Computed values

compound & space group & case & theory & full width at half height of the defect luminescence band at 300 K [eV] & Huang-Rhys factor of the defect \\
\hline
O1-NiO$_{2}$ & #164 & bismuth-for-nickel substitution & the study of a defect (r²SCAN+rVV10, along one configuration coordinate) & 0.35 & 4.6 \\
AlCdCuS$_{3}$ & #8 & antimony-for-sulfur substitution & the study of a defect (r²SCAN, along one configuration coordinate) & 0.25 & 6.7 \\